Calculated properties

| formula | space group | functional | highest spin magnetic moment among all atomic sites [Bohr magnetons] | magnetocrystalline anisotropy K per atom (K > 0 for an easy axis) [meV atom⁻¹] | K_MCA (> 0 for an easy axis) [MJ/m³] | orbital magnetic moment of the most magnetic element [Bohr magnetons] |
|---|---|---|---|---|---|---|
| Cs2LiCrH6 | P-3m1 | WC | 2.665 | -0.004 | -0.040 | -0.032 |